Simulation summary

r2SCAN run on delafossite AlAuO2 [#166] (remark: doubtful: it includes the strain energy of another functional's geometry) finished: ΔHf = -1.84 eV/atom
revTPSS run on Sn7C3Ge4 [#160] (remark: doubtful: it includes the strain energy of another functional's geometry) finished: ΔHf = 0.53 eV/atom
MS2 run on cubic perovskite PbSnO3 [Pm-3m] finished: ΔHf = -1.42 eV/atom
PET-OMAD-S (machine-learned potential) run on Pb2Cd2SnSe5 [R3m] finished: ΔHf = -0.48 eV/atom